First-principles data

According to ωB97M-V/SMD//B3LYP-D4, the third transition state in the aqueous cleavage of the Nb-N bond of NbO(OH)2-NHNbO(OH)2 (a cluster model of the oxidised surface of a nitride of Nb) by H2O2 (keeping its O-O bond) (3 further explicit waters, etchant at 1 mol/L, a path on which the metal first binds the new group; at this point: Nb-N breaks and H transfer) has a Wiberg bond order between the central Nb and the leaving N of 0.17, an intrinsic atomic orbital partial charge on the central niobium atom of 1.81 e and a q_IAO(leaving N) of -0.95 e.